K2NiF4-type Ca2SiO4 (space group I4/mmm), +2.4% uniaxial strain along [110] by r²SCAN → lowest ω_opt(Γ) (< 0 if imaginary) 182.4 cm^-1, mean high-frequency relative permittivity 3.497, orientationally averaged refractive index in the long-wavelength limit 1.870 [experiment: unstrained Ca2SiO4 (larnite): refractive index = 1.715 (at 589 nm, single tabulated value)]
ScTa2Zn6 intermetallic (space group P6/mmm, hexagonal) by GGA-PBEsol → density of states within about 0.2 eV of the Fermi energy 0.588 states/eV per atom, shear modulus (VRH average) 86.47 GPa, Hill-averaged Young's modulus 213.8 GPa, C11 254.8 GPa, C12 74.91 GPa, C13 81.60 GPa
Cs2Ag2Cd2Te3Se (space group C2, monoclinic) by r²SCAN → lowest ω_opt(Γ) (< 0 if imaginary) 28.40 cm^-1, mean high-frequency relative permittivity 6.073, orientationally averaged refractive index in the long-wavelength limit 2.464
Mg2Hg3S4Se (space group R3m) by HSE → lowest ω_opt(Γ) (< 0 if imaginary) 20.57 cm^-1
FePd intermetallic (space group I41/amd, tetragonal) by PET-OMat-S (machine-learned potential) → bulk modulus K 149 GPa
CsAlBiH (space group P3m1) by r²SCAN → crystal density 5.043 g/cm3, nearest-neighbor distance averaged over all atoms 2.243 angstrom, a-axis length 4.576 angstrom, unit cell dimension c 6.715 angstrom, mean first-shell distance ⟨R⟩ for the Al site 1.645 angstrom
RbNaGe2H6 (space group Pm, monoclinic), keeping the KNaGe2H6 lattice by SCAN0 → theoretical E_gap 3.76 eV
Ti4TaAg3Al2 (space group P4mm) by MACE-MPA-0 (machine-learned potential) → shear modulus (VRH average) 50.61 GPa, Hill-averaged Young's modulus 134.6 GPa, C11 200.8 GPa, C12 86.40 GPa, C13 109.0 GPa, C33 176.6 GPa